DFT results

According to PBE+D3(BJ), an ultrathin sheet of 3R-molybdenum disulfide (R3m, no. 160) (N = 2 layers) has a cleaving energy of 0.55 J/m^2.
At the SCAN level, the (11-20) facet of lonsdaleite germanium (hydrogen-terminated film, 8.1 Å thick) shows a VBM depth below vacuum of 4.83 eV.
At the HSE06 level, Ge substituting for P (site 5 of 5) in LiP5 (Pna21) (1 in 20) (remark: doubtful) shows a calculated width of the largest electronic gap close to E_F of 0.919 eV.
According to PBE, a (311) thin film of palladium (Pd) (slab thickness of about 10 Å) has a near-Fermi-level density of states (DOS, window half-width ≈ 0.2 eV) of 2.109 states/eV per atom.
According to PBEsol, the Zn_Al defect in trigonal GaAlP2 (P3m1, no. 156) (1 out of 9) has a substitutional energy of 1.40 eV.
According to r²SCAN+D3(BJ)-ATM, an ultrathin sheet of monoclinic SnPtSe4 (C2/m, no. 12) (1L) has a ΔE_f of -0.39 eV per atom.
According to PBEsol, the (010) facet of orthorhombic hafnium silicate (HfSiO4) (Cmmm, no. 65) (13.0-Å-thick slab) has a surface formation energy of 1.27 J/m^2.
According to PBE+D3(BJ), a sheet of Bi2Te3-type In2Te3 (R-3m) (2 layers) has a vacuum work function of 5.19 eV.
At the PBEsol level, the (11-20) facet of rhombohedral SrAgCuSi (R3m, no. 160) (4.2-Å-thick slab) (remark: doubtful: it includes the strain energy of another functional's geometry) shows a surface formation energy of 1.07 J/m^2.
At the MACE-MPA-0 (machine-learned potential) level, the (11-20) facet of CuPt-ordered Ga2PAs (R3m, no. 160) (6.0-Å-thick slab) shows a surface formation energy of 0.64 J/m^2.
At the r²SCAN level, an ultrathin sheet of antimony selenide (Sb2Se3) shows a VBM depth below vacuum of 5.55 eV.
According to LAK, the (100) facet of N-melilite (Y2Si3N4O3) (11.5-Å-thick slab) has an electron affinity χ of 2.67 eV.
At the SCAN level, tetragonal Fe3Co2Ni3 (P-4m2, no. 115) shows a near-Fermi-level density of states (DOS, window half-width ≈ 0.4 eV) of 0.654 states/eV per atom, a spin polarization P close to the Fermi level of -56.65 % and a maximum local spin moment of 2.879 Bohr magnetons.
At the MS2 level, the Y_La^0 defect in rhombohedral LaY2ScO6 (R3, no. 146) (40-atom supercell) shows a calculated width of the largest electronic gap close to E_F of 4.542 eV and a calculated energy gap between occupied and unoccupied states of 4.542 eV.
According to r²SCAN, orthorhombic titanium monosilicide (TiSi) (Cmmm, no. 65) has a near-Fermi-level density of states (DOS, window half-width ≈ 0.2 eV) of 0.535 states/eV per atom.
According to PBEsol, the N_O defect in tetragonal RbTlO (P4/nmm, no. 129) (1 out of 8) (remark: doubtful) has a total magnetic moment per cell of 1 Bohr magnetons and a maximum local spin moment of 0.517 Bohr magnetons.